DFT results

the gas-phase reaction In(NMe2)3 → In(NMe2)2 + NMe2 was studied in a collision-limit estimate on PBE0-D3(BJ) (remark: not checked against measurements), where its log₁₀ of the upper-bound high-pressure-limit rate coefficient in s⁻¹ at 200 °C equals -2.5 and its log₁₀ of the upper-bound high-pressure-limit rate coefficient in s⁻¹ at 300 °C equals 1.5.

Be on Ga's site next to a vacancy of N in wurtzite GaN (space group P63mc) (charge 0, C3v symmetry, local vibrational mode: the 3rd highest of 3, in a phonon gap) was studied in RPBE at r2SCAN's lattice (remark: its lab check passed, but had no case like this), where its harmonic wavenumber equals 427 1/cm.

NiI2 adsorbed on Ni/Si-terminated NiSi(010) (axes b < a < c) was studied in rev-vdW-DF2 (remark: this method missed its lab check on binding energies), where its harmonic Gibbs free energy of adsorption at 10 Pa and 200 °C equals -3.05 eV, its harmonic Gibbs free energy of adsorption at 10 Pa and 300 °C equals -2.77 eV and its harmonic Gibbs free energy of adsorption at 10 Pa and 400 °C equals -2.49 eV.

Substitutional W in diamond cubic Si (charge -1, spin 1/2, about D2d symmetry, nucleus: Si with 4 Si at 2.36 Å, 6.66 Å from the atom with the most spin, mean of 8 alike) was studied in DD-PBE0 on HSE06 geometries, where its Voronoi spin population of the atom equals 0.000 electrons.

interstitial-type O defect near the boundary of non-crystalline Al2O3 on non-crystalline InGa3Zn2O8 (depth 0.2 Å in a-Al2O3 from interface 1, q = +1: 1 Ga and 1 O neighbours, q = -2: 2 Ga and 1 Zn neighbours) was studied in r2SCAN meta-GGA (remark: one site in one model; the same calculation in HSE06 missed its lab check), where its thermodynamic charge-state transition energy (+1/0) measured from the valence band top of amorphous InGa3Zn2O8 equals 0.73 eV.

NiCp(NO) adsorbed on Al-terminated Ni2Al3(10-11) was studied in optB88-vdW//rev-vdW-DF2 (remark: the same calculation in rev-vdW-DF2 missed its lab check; some starts fell apart, so it may be short-lived), where its adsorption energy E_ads (negative = bound) equals -3.47 eV and its reaction energy of formation from solid nickel and the gases CH4, NH3, H2O and H2 equals 5.65 eV.

Within r2SCAN meta-GGA, a La substitutional on Nb in NbSi2 (space group P6222) is found to have a partial charge on lanthanum from Bader analysis of 0.96 e, a μ(La) of 0 μ_B, a trace of the relaxation volume tensor of 20.6 Å^3, a nearest La–Si separation of 2.76 Å and a nearest La–Nb separation of 3.27 Å.

Within HSE06 hybrid DFT, a W substitutional on Hf complexed with a Si substitutional on Hf in monoclinic HfO2 (space group P21/c) (ground-state structure at each charge state q) (remark: the supercell may bias an open shell's anisotropy; it may have changed its form; not checked against measurements) is found to have a formation enthalpy change of the defect in charge state 0 with -2% equibiaxial strain in the (001) plane of -569 meV.

Y on Zr's site next to a vacancy of O in monoclinic ZrO2 (space group P21/c) (charge 0, spin 1/2, on the O site with 3 Zr at a mean 2.09 Å, about C1 symmetry, nucleus: Zr with 7 O at 2.06 to 2.27 Å, 3.4 Å from the atom with the most spin) was studied in HSE06 hybrid DFT (remark: hardly checked against measurements for such a metal; much of the isotropic part may be the PAW potential's error; the isotropic part is numerically unsure by about 3 MHz; the orbital term is left out, and may be large; the isotropic part lacks core polarization), where its ⁹¹Zr hyperfine interaction tensor eigenvalue closest to zero equals -7.53 MHz, its zirconium-91 principal hyperfine coupling (intermediate in magnitude) equals -8.26 MHz and its largest-magnitude principal value of the ⁹¹Zr hyperfine tensor equals -9.18 MHz.

Within RPBE//rev-vdW-DF2, the reaction Ir(hfac)(CO)2* → Ir(CO)2* + hfac* on Ir(211) precovered with 7.7 O per nm² (1.82 nm² cell, hfac: hexafluoroacetylacetonate) (remark: it binds differently on the clean surface) is found to have a change in apparent activation energy relative to the clean surface, both measured from the gas phase of 3.73 eV.

Within HSE06-D3//r2SCAN+rVV10, GaEt3 adsorbed on fluorinated β-Ga2O3(010), with 2.9 terminal F and 8.7 bridging F per nm² (non-dissociative adsorption, θ = 0.73 nm⁻²) (remark: not checked against measurements; the surface is metastable, as it has a lower form; at best metastable, as a reacted form is lower in r2SCAN+rVV10) is found to have an adsorption energy (negative if bound) of -1.16 eV.

An O atom (neighbours Ga at 1.85 Å (which has 4 O), Zn at 1.91 Å (4 O), In at 2.18 Å (6 O)) in amorphous InGaZnO_x (In/Ga/Zn molar ratio 1/2/1) (defect-free, melt-quenched sample 8) was studied in r2SCAN meta-GGA (remark: not checked against measurements; a learned potential made the glass), where its O 1s binding energy shift in the initial-state approximation, relative to the O mean in the pristine film equals -0.07 eV.

Within r2SCAN+rVV10, layered hexagonal Al0.75Sc0.25N, held flat, with Si substituted on 6.25% of cation sites and 2.08% of cation sites left vacant for charge compensation (film constrained in plane to the (0001) net of the wurtzite phase, equibiaxial strain +1%, alloy modeled by one Al32Sc12Si3N48 SQS) is found to have a mean net Bader charge of Al of 2.52 e, a mean net Bader charge of Sc of 1.86 e, a mean net Bader charge of Si of 3.15 e and a mean net Bader charge of N of -2.34 e.

the gas-phase ligand exchange Al(CH3)2Cl + SiH2I2 → Al(CH3)2I + SiH2ClI was studied in transition-state theory with Eckart tunneling on ωB97M-V//ωB97X-D3(BJ) (remark: not checked against measurements), where its log₁₀ reaction probability per collision (100 °C, high-pressure limit) equals -12.5, its log₁₀ reaction probability per collision (200 °C, high-pressure limit) equals -11.1, its log₁₀ reaction probability per collision (300 °C, high-pressure limit) equals -10.1 and its log₁₀ reaction probability per collision (400 °C, high-pressure limit) equals -9.5.

Within r2SCAN on r2SCAN+rVV10 geometries, a surface O atom (bonded to W of the adsorbate; 4.6 Å above the adsorbate-free surface's top heavy atom) beside reacted WCl6 (split into Cl5OW (with O from the slab, on Al) and Cl (on Al)) on bare α-Al2O3(0001) (coverage 0.73 per nm²) (remark: other products may be lower) is found to have a Bader atomic charge q(O) in the electronic ground state of -0.70 e.

Within RPBE on rescaled r2SCAN geometries, a suspended (100)-oriented film, 0.45 nm in thickness, of TaC (space group Fm-3m) (2-atomic-layer film with current flowing along [001] at 300 K) (remark: not checked against measurements) is found to have a ballistic electrical conductance per unit transverse length of 5.65 G₀/nm, an area-normalized ballistic conductance of 0.973 ×10¹⁵ S/m², a ratio of ballistic conductance per cross-sectional area to that of the bulk of 1.05 and a σ/σ_bulk in the constant relaxation time approximation with τ = τ_bulk of 0.809.

the acid dissociation [Fe(C2H5O7P2)(H2O)4]⁻ ⇌ [Fe(C2H4O7P2)(H2O)4]²⁻ + H⁺ in aqueous solution (ligand, in any protonation state: 1-hydroxyethane-1,1-diphosphonate) was studied in ωB97M-V/SMD//B3LYP-D4 with no outer waters and a literature proton hydration energy (remark: this method missed its lab check; the method's mean absolute error on like measurements is 4.1 log units), where its negative base-10 logarithm of the acid dissociation constant at 25 °C equals 9.0 and its ΔrG⦵(25 °C) equals 51.2 kJ mol⁻¹.

AlAs (space group F-43m) (in compression along [110], other stresses relaxed) was studied in RPBE, where its compressive true stress σ_true at 12% compressive strain equals 16.2 GPa.

Within HSE06 on r2SCAN geometries, GaAlAs2:S (P-4m2, [S] = 6.8×10²⁰ cm⁻³, 3.12% of As sites) (non-SOC calculation, ordered alloy host at its undoped r2SCAN lattice constants, periodic neutral impurity array) (remark: this method missed its lab check) is found to have a c-axis electron conductivity mass of the pristine host under equivalent rigid-band n-type doping of 0.368 mₑ and an in-plane (⊥ c) electron optical mass for the rigid-band host at equal carrier concentration of 0.307 mₑ.

A Si substitutional on B complexed with a C substitutional on N in BN (space group F-43m) (charge +1, spin 1/2, about C3v symmetry, nucleus: C with 3 B at 1.56 to 1.57 Å and 1 Si at 1.74 Å, part of the defect and with the most spin) was studied in DD-PBE0 on HSE06 geometries (remark: probably depends on the cell's size), where its A_iso(¹³C) equals 68.4 MHz, its b(¹³C) (where A∥ = a + 2b) equals 27.7 MHz and its Voronoi spin population of the atom equals 0.251 electrons.

Within LAK on r2SCAN geometries, an O atom (bonded to 2 Ga and 1 Zn; 3.57 Å from the defect) at interstitial H (charge +1; as a hydroxyl; nearest metals Ga at 2.4 Å, Zn at 2.5 Å, Ga at 2.5 Å, Ga at 2.6 Å and Zn at 3.3 Å) in amorphous GaZnO_x (Ga/Zn = 2/1) (remark: such values missed their lab check; a learned potential made the glass) is found to have a C_Q(¹⁷O) of 5.11 MHz.

A Ga atom (bonded to 4 O; to 5 O without the defect; 2.35 Å from the defect) at an O vacancy holding two H (charge +2; as one H on metal and a hydroxyl; the missing O was bonded to 2 In and 2 Ga; nearest metals Ga at 1.9 Å, Ga at 2.4 Å, In at 2.5 Å, In at 3.0 Å and In at 3.4 Å) in amorphous In-Ga-Zn oxide (In:Ga:Zn = 2:3:1) was studied in HSE06 on r2SCAN geometries (remark: such values missed their lab check; a learned potential made the glass), where its ⁷¹Ga quadrupole coupling C_Q (eQV_zz/h) equals 13.6 MHz.

the aqueous cleavage of the Si-O bond of SiF-O at a corner of the prism Si6O9, on the edge between its two triangles, whose other corners bear H (a cluster model of SiO2) by F⁻ (extra explicit waters: 3, etchant: 1 M, mechanism: associative, path: alternative to the lowest found) was studied in LC-ωPBE-D3(BJ)/SMD//B3LYP-D4 (remark: this method missed its lab check), where its effective activation Gibbs energy at 25 °C (maximum rise above the lowest preceding minimum, reactants included) equals 60.6 kJ mol⁻¹.

Within r2SCAN+rVV10, one F adatom on the Se-terminated face of free-standing Janus WSSe monolayer (2H phase) (remark: such values missed their lab check) is found to have a (1+/0) defect level above the top of the valence band of -0.18 eV, a (1+/0) defect level below the bottom of the conduction band of 2.03 eV, a vacuum-aligned ε(+1/0) of -5.84 eV, a (0/1−) defect level above the top of the valence band of 0.54 eV, a (0/1−) defect level below the bottom of the conduction band of 1.31 eV and a vacuum-aligned ε(0/-1) of -5.13 eV.

An O atom (bonded to 3 Ga; 2.83 Å from the defect) at an O vacancy holding two H (charge +2; as one H on metal and a hydroxyl; the missing O was bonded to 3 Ga; nearest metals Ga at 2.0 Å, Ga at 2.1 Å, Ga at 2.3 Å, Ga at 2.8 Å and Ga at 3.1 Å) in amorphous InGaO_x (In/Ga = 1/2) was studied in r2SCAN meta-GGA (remark: such values missed their lab check; a learned potential made the glass), where its C_Q(¹⁷O) equals 5.61 MHz and its electric field gradient asymmetry parameter equals 0.26.

Within r2SCAN molecular dynamics, the recoil ejection of GeCl from the surface of Ge(100)-(2×1), with one Cl on each dimer atom (kick 25° from the outward normal at a random open azimuth to the group GeCl as a whole, which has 3 Ge-Ge bonds to the surface and whose Ge lies 2.03 Å below the highest atom, 1.28 nm² cell at 0 K, one trajectory after a recoil of 6.356 eV, the departing fragment being the kicked atoms with any ligands that hung on them, less any that have broken away) is found to have a m_sph of the departing fragment at t = 198.44 fs of 0.00 μ_B, a m_sph of the departing fragment at t = 242.41 fs of 0.00 μ_B, a m_sph of the departing fragment at t = 304.89 fs of 0.00 μ_B and a m_sph of the departing fragment at t = 354.01 fs of 0.00 μ_B.

An O atom (bonded to Mo) of intact adsorbed MoO2Cl2 on clean (111) surface of palladium (surface coverage 0.95 nm⁻²) was studied in RPBE ΔSCF on r2SCAN+rVV10 geometries (remark: not checked against measurements; at best metastable, as a reacted form is lower), where its O 1s binding energy shift relative to O bonded to Mo in gas-phase MoO2Cl2 (work function of the adsorbate-free surface added) equals -3.81 eV.

A Zn atom (bonded to 4 O; to 5 O without the defect; 2.59 Å from the defect) at an O vacancy (charge 0; the missing O was bonded to 2 In, 1 Ga and 1 Zn; nearest metals Ga at 1.4 Å, In at 2.0 Å, In at 2.2 Å, Zn at 2.6 Å and Ga at 3.2 Å) in amorphous InGaZnO_x (In/Ga/Zn molar ratio 3/1/1) was studied in LAK on r2SCAN geometries (remark: such values missed their lab check; a learned potential made the glass; it may ionize in a larger cell), where its ⁶⁷Zn quadrupolar coupling constant C_Q equals -27.9 MHz.

An Ag substitutional on Al in Al7GaN8 (space group Cm) (chemically ordered alloy, 2a site, 4 N neighbors, mean bond length 1.90 Å) was studied in HSE06 hybrid DFT, where its d_min(Ag–N), q = +1 equals 2.12 Å, its magnitude of the Ag displacement from its lattice site for defect charge +1 equals 0.01 Å, its d_min(Ag–N), q = 0 equals 2.12 Å, its magnitude of the Ag displacement from its lattice site for defect charge 0 equals 0.05 Å, its d_min(Ag–N), q = -1 equals 2.15 Å and its magnitude of the Ag displacement from its lattice site for defect charge -1 equals 0.02 Å.

An O atom (bonded to 3 Ga; 2.63 Å from the defect) at interstitial H (charge -1; as H on metal; nearest metals Ga at 1.5 Å, Ga at 2.4 Å, Ga at 2.6 Å, Ga at 3.0 Å and Ga at 3.1 Å) in amorphous Ga-Zn oxide (Ga:Zn = 5:1) was studied in LAK on r2SCAN geometries (remark: such values missed their lab check; a learned potential made the glass; usually not the lowest form at this charge), where its C_Q(¹⁷O) equals 5.58 MHz.

Within PBEsol on r2SCAN geometries, one impact of a neutral 25 eV N atom on MoS2 monolayer (normal incidence, aim line 1.44 Å off one topmost S and 1.89 Å off a second topmost S, 0 K, frame of greatest force on the projectile) (remark: not checked against measurements; one trajectory, not a mean) is found to have a system potential energy measured from that of the unperturbed target and the free projectile of 2.29 eV.

Within HSE06 on r2SCAN+rVV10 geometries, Sc,P-codoped polar orthorhombic Hf0.5Zr0.5O2 (Pca2₁) with 3.12% Sc and 3.12% P on the cation sites (cell relaxed to zero stress, single Hf15Zr15ScPO64 SQS, all units switched together via the tetragonal structure) (remark: the tetragonal structure is distorted) is found to have a theoretical energy gap (at the transition state) of 5.40 eV.